HSE06 hybrid DFT run on Ga1 In1 Mn2 O6 in R3 (remark: doubtful) finished: computed widest band gap in the vicinity of the Fermi level = 1.436 eV
PBEsol+DMFT run on Sb1 Sc1 V1 in Pnma, (100) facet, 10.7-Å-thick slab finished: largest paramagnetic-state d-shell local moment at long times = 3.601 μ_B, instantaneous d-shell moment (maximum over sites) = 3.747 μ_B
optB88-vdW run on rock-salt LaSb in Fm-3m finished: DOS near EF (about ±0.4 eV) = 0.173 states/eV per atom
r2SCAN meta-GGA run on TiMo6Co in C2/m, neutral Mo vacancy (next to 1 Co, 10 Mo and 3 Ti), 24-atom cell, from the pure elements finished: formation enthalpy = 3.38 eV